DFT results

ScPd2Sb (Pmmn) was studied in r²SCAN, where its interband part of Im ε(ω) at a photon energy of 0.5 eV equals 30, its interband part of Im ε(ω) at a photon energy of 0.75 eV equals 26, its interband part of Im ε(ω) at a photon energy of 1 eV equals 25, its interband part of Im ε(ω) at a photon energy of 1.25 eV equals 26, its interband part of Im ε(ω) at a photon energy of 1.5 eV equals 28 and its interband part of Im ε(ω) at a photon energy of 2 eV equals 20.
CaYAl6 (Pmm2) was studied in r²SCAN, where its ρλ figure of merit along the worst transport axis equals 22.1 ×10⁻¹⁶ Ω m².
NaPdAlF6 (P-31c) was studied in r²SCAN, where its ⟨q_Bader⟩(Na) equals 0.92 e, its ⟨q_Bader⟩(Pd) equals 1.32 e, its ⟨q_Bader⟩(Al) equals 2.63 e and its ⟨q_Bader⟩(F) equals -0.81 e.
GaS2 (P-1) was studied in r2SCAN+rVV10, where its ⟨q_Bader⟩(Ga) equals 1.30 e and its ⟨q_Bader⟩(S) equals -0.65 e.